DFT results

With r2SCAN+rVV10 with HSE06 band edges, we obtain for a Zn(0001) coating on ZrO2(110) (polar orthorhombic hafnia type) an n-type SBH of 1.92 eV.